Calculated properties

We ran MACE-MPA-0+D3(BJ) (machine-learned potential) on the point defect Va_Se^{×} (site 1 of 5) in In8Se5S3 (Pm) (pure-element reservoirs, 32-atom supercell) and found that its formation energy is 2.41 eV.

We ran MACE-MPA-0 (machine-learned potential) on Nb4CN3 (Pm-3m) (remark: doubtful: the cell and its end members may not have kept one structure) and found that its energy of mixing from NbC and NbN in the Fm-3m structure is 28.59 meV/atom.

When In substituting for Sn (site 2 of 3) in SnGe (P3m1) (1 in 12) is calculated with PBEsol, the lattice constant a is 4.289 Å, the lattice constant c is 10.78 Å, the mean distance from the doped site to its 4 nearest neighbours is 2.713 Å and the change in volume per atom is -0.626 %.

We ran r2SCAN+D3(BJ) on the point defect Bi_Sn (site 1 of 2) in SnK2GeSb2 (P3m1) (1 of 8 replaced) (remark: doubtful) and found that its net spin moment of the cell is 0.352 μB and its largest spin moment on one atom is 0.034 μB.

When ScInO3 (R3c) is calculated with PBEsol, the bulk modulus is 176 GPa.

When the (100) surface of InGaAlAs3 (Imm2) (8.2 Å film) is calculated with SCAN, the ionization energy is 5.21 eV.

When Ca substituting for Sc in YSc2InN4 (I4/mmm) (1 in 8) is calculated with PBE, the lattice constant a is 4.707 Å, the lattice constant c is 9.376 Å, the mean distance from the doped site to its 6 nearest neighbours is 2.464 Å and the change in volume per atom is 1.427 %.

When ScMg3 (Pm-3m) is calculated with r2SCAN+SOC, the density of states within about 0.4 eV of the Fermi level is 0.794 states/eV per atom.